First-principles data

| Formula | Symmetry | Case | Functional | Remark | Energy of formation [eV] |
|---|---|---|---|---|---|
| FeNi7 | P4/mmm | Fe_Ni (q = 0) (site 3 of 3), 32-atom supercell, Ni-rich conditions | r2SCAN | - | -0.12 |
| YPd5Si | P4/mmm | Si_Pd (q = 0) (11-fold site), vs. pure elements, 28 atoms/cell | r2SCAN | - | 1.93 |
| cesium magnesium tribromide (CsMgBr3) | P6_3/mmc | Br_i (q = 0), vs. pure elements, 30 atoms/cell | r2SCAN | - | 1.32 |
| Co2AlGe | Fm-3m | Al_Co (q = 0), vs. pure elements, 32 atoms/cell | r2SCAN | - | 1.99 |
| Ca2BN | C2/m | Ca_i (q = 0), vs. pure elements, 24 atoms/cell | AM05 | doubtful: it includes the strain energy of another functional's geometry | 2.97 |
| Ti3Mo2Si3 | Amm2 | V_Si (q = 0) (site 3 of 4), vs. pure elements, 32 atoms/cell | N12 | doubtful: it includes the strain energy of another functional's geometry | 4.26 |
| ScNbCo4 | F-43m | V_Sc (q = 0), vs. pure elements, 24 atoms/cell | PBEsol | - | 2.62 |
| Ti2Ru3Ga | P-3m1 | V_Ru (q = 0) (next to 3 Ga and 5 Ti), vs. pure elements, 36 atoms/cell | r2SCAN+SOC | doubtful: it includes the strain energy of another functional's geometry | 2.37 |
| RbCuC2 | P4_2/mmc | Rb_i (q = 0), vs. pure elements, 32 atoms/cell | LDA | doubtful: it includes the strain energy of another functional's geometry | -0.10 |
| Sc5Ga2Si | Fmmm | Ga_Si (q = 0), vs. pure elements, 32 atoms/cell | HSE06 | doubtful: it includes the strain energy of another functional's geometry | 0.31 |
| La4AgAl | P4/mmm | Ag_La (q = 0) (next to 4 Ag, 1 Al and 9 La), vs. pure elements, 24 atoms/cell | r2SCAN+D4 | doubtful: it includes the strain energy of another functional's geometry | -0.23 |
| ScIr2In | Fm-3m | neutral Sc-on-In antisite, 32-atom cell, from the pure elements | r2SCAN+SOC | - | -1.63 |
| AuInTe2 | Pbcn | neutral In vacancy, 32-atom cell, from the pure elements | rVV10 | doubtful | 2.10 |
| dicobalt germanide (Co2Ge) | P4/nmm | Co_Ge (q = 0), 24-atom supercell, Co-rich conditions | r2SCAN | doubtful: it includes the strain energy of another functional's geometry | 1.06 |
| tellurium tetraiodide (TeI4) | P-1 | Li_i (q = 0), 30-atom supercell, I-rich conditions | optB88-vdW | doubtful: it includes the strain energy of another functional's geometry | -2.12 |
| Ag6Cu5Al | Amm2 | O_i (q = 0), vs. pure elements, 36 atoms/cell | HSE06 | doubtful: it includes the strain energy of another functional's geometry | -2.04 |